Calculated properties

rhombohedral Ga4Al3PAs6 (R3m, #160), at 1.5 GPa by CHGNet 0.3.0+D3(BJ) (machine-learned potential) → mean atomic volume 21.7 Å^3/atom